Crystal & Theory & Remark & E$_a$ relative to separately adsorbed reactants [eV] \\
\hline
surface reaction CCCHCHCHCC(ads) + O(ads) → CCCHCCHCC(ads) + OH(ads) on Ru(10$\bar{1}$5) & r²SCAN+rVV10//rev-vdW-DF2 & the same calculation in rev-vdW-DF2 missed its lab check & 1.52 \\